DFT results

Task: estimate the PET-OMAD-S (machine-learned potential) result for FeSi-type ruthenium monosilicide (remark: without LO-TO splitting).
Answer: top optical phonon 436 cm-1